L12 Pt3In (space group Pm-3m) (-1.5% biaxial strain in the (001) plane) was studied in PBEsol, where its ab-plane ρ × λ equals 9.067 10⁻¹⁶ Ω m², its ρ × λ parallel to the c axis equals 10.17 10⁻¹⁶ Ω m², its strain energy Es equals 6.401 meV atom⁻¹ and its average in-plane stress (tensile positive) equals -4.379 GPa.
Within PBEsol, ordered Ge0.75Si0.25 (space group P-4m2, no. 115) is found to have a C33 of 126.5 GPa, a C44 of 64.96 GPa, a ν (Hill average) of 0.212, a calculated Vickers hardness (empirical relation) of 8.036 GPa, a vL (polycrystal) of 5.600 km/s and a transverse elastic wave velocity in the polycrystal of 3.385 km/s.